Calculated properties

a-InGaZnO₄ at a low density of 4.75 g/cm³, O atom (bonded to 2 Ga and 1 Zn; 3.53 Å from the defect) at an O vacancy (charge +2; the missing O was bonded to 1 In and 2 Ga; nearest metals In at 2.0 Å, Ga at 2.7 Å, Ga at 3.0 Å, Ga at 3.2 Å and Ga at 3.7 Å) | HSE06 on r²SCAN geometries (remark: such values missed their lab check; a learned potential made the glass; includes a lasting rearrangement of the glass) | ¹⁷O QCC (C_Q) 4.24 MHz